Computed values

Within r²SCAN+rVV10, a surface Al atom (bonded to 4 O; 3.0 Å below the adsorbate-free surface's top heavy atom) beside reacted Mo(NtBu)2(NMe2)2 (turned into C12H31MoN4 (with H from the slab, on O)) on amorphous Al2O3 with a surface OH density of 7.2 nm⁻² (surface coverage 0.45 nm⁻²) (remark: one small patch, and a learned potential made the glass; the surface is metastable, as it has a lower form; other products may be lower) is found to have a shortest bond length Al-O of 1.74 Å and a longest bond length Al-O of 1.80 Å.